At the r2SCAN level, the Pd2Si/ZnTe(001) interface shows an interfacial energy of 0.953 J m⁻².
According to r2SCAN+rVV10 with HSE06 band edges, tetragonal YSi2(001)/orthorhombic Sr2Sn(001) (remark: this method failed a lab check: a barrier's change between two metals on one substrate) has a Φ_Bn of 0.511 eV and a Φ_Bp of 0.0165 eV.
At the HSE06 with r2SCAN's spin-orbit shift level, In2Se3-down on SnSe2 (remark: unreliable, as it has next to no gap) shows a theoretical bandgap of SnSe2 of 1.45 eV and a theoretical bandgap of In2Se3-down of 1.50 eV.
According to r2SCAN+rVV10, tetragonal Sr2ZnN2(001) on a rhombohedral Sb2Te3(0001) substrate has a work per unit area to separate the interface into two free surfaces of 0.681 J m⁻², a closest atomic contact across the interface of 3.42 Å and an interfacial dipole shift of -2.71 eV.